C10H12N2Se4 [P-1] by rVV10 (remark: doubtful) => hole effective mass (harmonic mean over directions) 2.255 m0
Si3Ge4 [C2/m], at 2 GPa by r2SCAN meta-GGA => hole effective mass (harmonic mean over directions) 0.154 m0
C6H4N2O4 [P21/c] by HSE06+D3 (remark: doubtful) => hole effective mass (harmonic mean over directions) 5.194 m0
C10H4O2Se4 [P-1] by DFT-LDA => hole effective mass (harmonic mean over directions) 2.912 m0
Pb2HgSe2Cl2 [C2/m], on the lattice of Pb2HgS2Cl2 by DFT (PBEsol) => hole effective mass (harmonic mean over directions) 0.910 m0
Pb2ZnSn3S6 [C2/m], fixed Pb2CdSn3S6 cell by DFT (PBEsol) (remark: doubtful: the gap is so narrow that the bands may be inverted) => hole effective mass (harmonic mean over directions) 0.291 m0
ordered Hf0.8Zr0.2S1.8Se0.2 [P3m1] by r2SCAN+D3(BJ) => hole effective mass (harmonic mean over directions) 0.332 m0
Ba2SrSb2 [P-3m1] by r2SCAN meta-GGA => hole effective mass (harmonic mean over directions) 0.327 m0, shear modulus (VRH average) 11.99 GPa, Hill Young's modulus EH 31.54 GPa, stiffness matrix element C11 46.32 GPa, stiffness matrix element C12 26.07 GPa